First-principles data

compound & space group & method & energy of formation [eV per atom] \\
\hline
Ge2Si3C3 & Pm & HSE06 & 0.30 \\